Compound, Space group, Method, Shear modulus G [GPa], E [GPa]
ScTi2W3C6, R3m, r2SCAN meta-GGA, 211, 515